InTa3O9 (C2/c) (face: (1 0 -1)) was studied in a search for surface states (r²SCAN), where its computed Eg(surface) equals 4.31 eV. Sc2InSe (P63/mmc) was studied in r²SCAN+rVV10, where its volume equals 22.2 Å³/atom.